DFT results

| Formula | Symmetry | Theory | Energy of formation [eV/atom] |
|---|---|---|---|
| AlInCu2S4 | I-4 | r²SCAN | -0.80 |
| ScCdKTe3 | R3m | HSE | -1.14 |